First-principles data

In4PN3 (Cm, monoclinic) by PET-MAD-S 1.6 (machine-learned potential) => energy of formation -0.1 eV/atom
Y3PtNi2 (P4/mmm, tetragonal) by DFT (PBEsol) => elastic constant C33 163.7 GPa, elastic constant C44 34.67 GPa, Poisson's ratio (Hill average) 0.331, longitudinal speed of sound in a polycrystal 4.294 km/s, transverse speed of sound in a polycrystal 2.159 km/s, elastic Debye temperature 268.9 K
Sn3As2Se3S3 (P1) by PET-OMat-S (machine-learned potential) => volume 28 Å³/atom
VHfS3Se (P3m1, trigonal) by rVV10 => density 5.264 g/cm³, mean distance to the nearest neighbour 2.504 Å, lattice constant a 3.542 Å, lattice constant c 11.74 Å, mean distance from the Hf site to its 6 nearest neighbours 2.543 Å
LaRu2SiAs (I4mm), +1% biaxial strain in the (001) plane by optB88-vdW => density of states within about 0.2 eV of the Fermi level 0.426 states/eV per atom, energy relative to the unstrained cell 3.131 meV/atom, mean in-plane stress, positive in tension 2.739 GPa
SnSiO4 (P-42_1m, tetragonal) by r2SCAN meta-GGA (remark: doubtful) => lattice thermal conductivity along the c axis at 300 K 18.69 W/(m K)
BaIn2 (Imma), +0.75% biaxial strain in the (001) plane by r2SCAN meta-GGA => lowest optical phonon at the zone centre (negative if imaginary) 60.19 cm⁻¹
LaTiZnGe2 (I-4m2) by SCAN (remark: doubtful: it includes the strain energy of another functional's geometry) => energy of formation -0.7 eV/atom
In2GaAl3P6 (P-4m2, tetragonal) by DFT-LDA => energy of formation -0.5 eV/atom
Ga2AlB2P5 (Cm, monoclinic) by DFT-LDA => energy of formation -0.3 eV/atom
B2NP (P3m1, trigonal), biaxially strained by +3% in the (10-10) plane by N12 => lowest optical phonon at the zone centre (negative if imaginary) 290.4 cm⁻¹
MgZnSi (F-43m, cubic), same cell size and shape as MgZnGa by HSE06 hybrid DFT => density of states within about 0.2 eV of the Fermi level 0.149 states/eV per atom